Simulation summary

formula	symmetry	theory	result
Ag4NaBr5	#139	GFN1-xTB (tight binding)	lowest optical phonon at the zone centre (negative if imaginary) 16.57 cm⁻¹
SnV4B2Se	#187	PBEsol	lowest optical phonon at the zone centre (negative if imaginary) 92.82 cm⁻¹; resistivity from phonons at 300 K (in the basal plane) 23.57 μΩ cm; resistivity from phonons at 300 K (along c) 49.55 μΩ cm; electron-phonon coupling constant λ 0.282; electrons' mean free path at 300 K 5.744 nm